First-principles data

Q: What does DFT (r2SCAN) give for YTi2N3 (space group I4/mmm, No. 139)?
A: The min. optical phonon freq. at Γ (imag. as negative) is 186.0 cm^-1.

Task: estimate the DFT-PBEsol result for K4Cu4SeS3 (space group Imm2, No. 44) ((010) plane strained biaxially by +2.4%, remaining dimensions unchanged).
Answer: min. optical phonon freq. at Γ (imag. as negative) 55.00 cm^-1

Task: estimate the DFT (r2SCAN) result for RbMgTeI (space group P3m1, No. 156).
Answer: min. optical phonon freq. at Γ (imag. as negative) 41.05 cm^-1, mean κ_lat (T = 300 K) 1.120 W m⁻¹ K⁻¹, lattice contribution to the thermal conductivity normal to the c axis at 300 K 1.174 W m⁻¹ K⁻¹, c-axis lattice thermal conductivity at 300 K 1.011 W m⁻¹ K⁻¹ and lattice thermal conductivity (κ_xx + κ_yy + κ_zz)/3 at 300 K with one isotope per element 1.131 W m⁻¹ K⁻¹

Q: What does DFT-PBEsol give for InGa6P7 (space group Imm2, No. 44) (+0.8% biaxial strain parallel to (001))?
A: The min. optical phonon freq. at Γ (imag. as negative) is 58.11 cm^-1, the mean electronic dielectric constant ε_∞ is 10.89 and the static refractive index n(0) averaged over directions is 3.300.

Task: estimate the PET-OMat-S (machine-learned potential) result for LaZr2Ga2 (space group I4/mmm, No. 139).
Answer: min. optical phonon freq. at Γ (imag. as negative) 80.97 cm^-1

Task: estimate the SevenNet-0 (machine-learned potential) result for NaCuHgGeSSe3 (space group P1) (on the lattice of NaCuHgSnSSe3).
Answer: min. optical phonon freq. at Γ (imag. as negative) 23.94 cm^-1

Q: What does PET-OMAD-S (machine-learned potential) give for Sc3Ru2Tl (space group P4/mmm, No. 123)?
A: The min. optical phonon freq. at Γ (imag. as negative) is 66.69 cm^-1.

Q: What does hybrid DFT (HSE06) give for TiTaMnNi (space group F-43m, No. 216) (-1% biaxial strain parallel to (001))?
A: The min. optical phonon freq. at Γ (imag. as negative) is 154.8 cm^-1.

Q: What does PET-OMAD-S+D3(BJ) (machine-learned potential) give for HRhS2 (space group Pmn21)?
A: The min. optical phonon freq. at Γ (imag. as negative) is 91.81 cm^-1.

Task: estimate the SevenNet-0 (machine-learned potential) result for SrCu3Si2 (space group P6/mmm).
Answer: min. optical phonon freq. at Γ (imag. as negative) 80.65 cm^-1

Q: What does DFT-PBEsol give for Sn5Se4Te (space group R-3m, No. 166) (constrained to the Pb5Se4Te lattice)?
A: The min. optical phonon freq. at Γ (imag. as negative) is -54.85 cm^-1.

Q: What does PET-OMat-S (machine-learned potential) give for CaRu2GeAs (space group I4mm) (+0.5% biaxial strain in the (100) plane)?
A: The min. optical phonon freq. at Γ (imag. as negative) is 130.5 cm^-1.

Task: estimate the vdW-DF2 result for SrGe2 (space group I41/amd).
Answer: min. optical phonon freq. at Γ (imag. as negative) -39.49 cm^-1

Task: estimate the PET-MAD-S 1.6 (machine-learned potential) result for WRu3Si4 (space group R3, No. 146) ([11-20]–[1-100] shear strain: +0.75%).
Answer: min. optical phonon freq. at Γ (imag. as negative) 110.5 cm^-1

Task: estimate the DFT-PBEsol result for SrMgPd2Ga (space group I-4m2, No. 119).
Answer: min. optical phonon freq. at Γ (imag. as negative) 97.67 cm^-1, phonon-limited in-plane resistivity ρ_ab at 300 K 10.68 μΩ cm, phonon-limited resistivity along the c axis at 300 K 15.83 μΩ cm, electron-phonon mass enhancement parameter λ 0.298 and electron mean free path λ (300 K) 12.09 nm

Task: estimate the hybrid DFT (HSE06) result for AlB2-type VB2 (space group P6/mmm) (+1.5% shear strain between [0001] and [1-100]).
Answer: min. optical phonon freq. at Γ (imag. as negative) 479.8 cm^-1

Task: estimate the DFT (r2SCAN) result for HgSnSe (space group P3m1, No. 156).
Answer: min. optical phonon freq. at Γ (imag. as negative) 57.73 cm^-1

Task: estimate the hybrid DFT (HSE06) result for Li2HfO3 (lithium metahafnate) (space group Cmmm, No. 65).
Answer: min. optical phonon freq. at Γ (imag. as negative) 219.2 cm^-1

Task: estimate the DFT-PBEsol result for Ca6InGaO2 (space group Fm-3m, No. 225).
Answer: min. optical phonon freq. at Γ (imag. as negative) 39.18 cm^-1

Task: estimate the PET-OMat-S (machine-learned potential) result for Ga2AlAs3 (space group P3m1, No. 156) ((0001) plane strained biaxially by +3.6%, remaining dimensions unchanged).
Answer: min. optical phonon freq. at Γ (imag. as negative) 38.80 cm^-1

Q: What does DFT-PBEsol give for Pb5SnS5Te (space group P3m1, No. 156)?
A: The min. optical phonon freq. at Γ (imag. as negative) is 23.80 cm^-1.

Q: What does PET-OMAD-S (machine-learned potential) give for Au3Pd2 (space group I4/mmm, No. 139)?
A: The min. optical phonon freq. at Γ (imag. as negative) is 65.77 cm^-1.

Q: What does DFT-PBEsol give for NiAs-type SnCu ((10-10) plane strained biaxially by +2.4%, remaining dimensions unchanged)?
A: The min. optical phonon freq. at Γ (imag. as negative) is 102.5 cm^-1.

Task: estimate the MACE-MPA-0 (machine-learned potential) result for Zn3STe2 (space group C222).
Answer: min. optical phonon freq. at Γ (imag. as negative) 47.76 cm^-1